Computed values

bare (0001)-oriented cobalt surface, ordered monolayer of the carboxylic acid C9H18O2 (R-COOH → RCOO* + ½ H2, R = octyl), Γ = 4.76 molecules nm⁻², 1/cell
functional: r²SCAN+rVV10 on rev-vdW-DF2 geometries
remark: not checked against measurements; uncertain by about 0.2 μB
change in the ferromagnetic slab's spin moment on coating: 0.2 μB per molecule